Task: estimate the PBEsol on r2SCAN geometries result for W-site Ge in amorphous W₃₆Si₁₄N₅₀ (mean value over the sites sampled) (remark: not checked against measurements; a learned potential made the glass; some hops end in hardly any well; only 1 site gave a value; sites were chosen for an easy hop of the host's atom).
Answer: activation energy of the vacancy hop relative to W's own (barrier difference less binding) -1.20 eV

Q: What does r2SCAN meta-GGA give for W-site Re in amorphous Ni₅₅W₄₅ (mean value over the sites sampled) (remark: this method missed its lab check; a learned potential made the glass; only 1 site gave a value; sites were chosen for an easy hop of the host's atom)?
A: The activation energy of the vacancy hop relative to W's own (barrier difference less binding) is 0.13 eV.